Simulation summary

EAM (force field) predicts that PdPtCoFe9 [Pm, No. 6] (remark: without LO-TO splitting) has a highest-frequency Γ mode without LO–TO splitting of 315 cm-1.
PET-OMat-S (machine-learned potential) predicts that Co5Ni2SiGe3 [P-6m2] has a compression modulus of 170 GPa.
DFT (PBEsol) gives Ni3Pt2Co [Cm, No. 8] (+2.4% biaxial (100) strain at constant perpendicular cell length) a net magnetic moment μ of 0.76 μ_B/atom.
DFT (PBE) predicts that TaWCo [P3m1] has a D_calc of 15.31 g/cm3, an average nearest-neighbour interatomic distance of 2.650 Å, a unit-cell parameter a of 2.801 Å, a unit-cell parameter c of 6.763 Å and an average Co-site bond length (12 nearest neighbors) of 2.733 Å.
DFT (PBEsol) gives Be2CdN2 [P-3m1, No. 164] a D_calc of 5.938 g/cm3, an average nearest-neighbour interatomic distance of 1.918 Å, a unit-cell parameter a of 3.014 Å, a unit-cell parameter c of 5.634 Å and an average Cd-site bond length (6 nearest neighbors) of 2.449 Å.
LAK gives PbSrSn2O6 [P-6m2] a me* of 0.69 m_0.
PBE+rVV10L predicts that AlYPAs [Pmm2, No. 25] (under 1 GPa) has a theoretical minimum vertical band gap of 0.758 eV.
DFT (PBEsol) gives Ga3SbN4 [P-43m] a DOS within ~0.2 eV of EF of 0.276 states/eV per atom.
DFT (PBE) predicts that γ-titanium aluminide (under 1.5 GPa) has a unit-cell parameter a of 2.812 Å, a unit-cell parameter c of 4.047 Å, a D_calc of 3.884 g/cm3, an average nearest-neighbour interatomic distance of 2.812 Å, a shortest Ti–neighbor distance in the first coordination shell of 2.812 Å and a distance from Ti to its farthest first-shell neighbor of 2.837 Å. Experimentally, TiAl (tetragonal P4/mmm) has a = 2.831, c = 4.067 Å (phase in multiphase Ta-doped Ti-Al alloy, XRD Rietveld refinement). Experimentally, TiAl (γ, tetragonal, P4/mmm) at ambient pressure has a density of 3.84 g/cm³.
PBE+D3 predicts that Al2AsP [P3m1] (+1.5% biaxial strain in the (10-10) plane) has an elastic strain energy of 4.858 meV atom⁻¹ and a ⟨σ∥⟩ (tension positive) of 2.335 GPa.
GFN1-xTB (tight binding) predicts that ReMo3S8 [Imm2, No. 44] ((001) in-plane biaxial strain of +2%) (remark: doubtful: it relaxed to a cell whose proportions differ from the given one's by over 8%) has a DOS within ~0.4 eV of EF of 0.223 states/eV per atom, an elastic strain energy of 4.294 meV atom⁻¹ and a ⟨σ∥⟩ (tension positive) of 1.837 GPa.
PW91 gives Li4AsH [I41/a, No. 88] (-0.75% [001] uniaxial strain) a hole effective mass (harmonic mean over directions) of 0.962 m_0.
r2SCAN meta-GGA predicts that CaSe3 [Pmm2, No. 25] (remark: doubtful: it includes the strain energy of another functional's geometry) has a formation energy per atom of -0.98 eV atom⁻¹.
PET-OMAD-S (machine-learned potential) predicts that CsGeI2Br [Pmmm, No. 47] (under 0.5 GPa) has a volume of 36.3 Å³/atom.
PET-MAD-S 1.6 (machine-learned potential) predicts that C5Ge3Si2 [Cm] (remark: without LO-TO splitting) has a highest-frequency Γ mode without LO–TO splitting of 879 cm-1.
DFT (PBEsol) predicts that ordered Sc0.75In0.25N [C2/m, No. 12] (C2/m-ordered, unlike-pair fraction 42%) has an energy per atom referenced to the C2/m-ordered phase with 46% unlike pairs of -8.017 meV atom⁻¹.